First-principles data

Compound & Symmetry & Theory & Remark & Mixing enthalpy with respect to C2 LuScSi$_{2}$O$_{7}$ and C2 LuScGe$_{2}$O$_{7}$ [meV/atom] \\
\hline
LuScSiGeO7 & P1 & DFT (LDA) & doubtful: it includes the strain energy of another functional's geometry & 8.157 \\